Task: estimate the r2SCAN+rVV10 result for the reaction C6H13S* + H2O → HexSH + OH* at a full inhibitor layer of hexanethiol (bound by HexSH → C6H13S* + ½ H2; 5.7 per nm²) on bare Ru(0001) (1.57 nm² cell) (remark: this method missed its lab check on layers' densities and losses).
Answer: E(adsorbed products) − E(separated reactants) 0.82 eV, energy of the separated products relative to the separated reactants 2.58 eV, net reaction energy with reactants and products at infinite separation and the surface annealed 2.25 eV and energy cost of desorbing the volatile by-product 1.76 eV

Q: What does r2SCAN+rVV10 give for the reaction pyrrole → C4H4N* + H* (by C-H scission) on clean (110) facet of Mo (in-plane cell area 1.12 nm²) (remark: not checked against measurements)?
A: The E(adsorbed products) − E(separated reactants) is -2.74 eV.